First-principles data

N1 Ni2 Zr6 (C2/m) was studied in r2SCAN meta-GGA, where its elongation of the equilibrium crystal habit equals 1.01, its ECS flatness equals 1.02, its area fraction of the dominant facet family in the Wulff shape equals 26.9 %, its mean specific surface energy of the Wulff polyhedron equals 1.89 J m-2, its E_f of a 5 nm nanoparticle equals -0.405 eV atom⁻¹ and its ECS sphericity equals 0.95.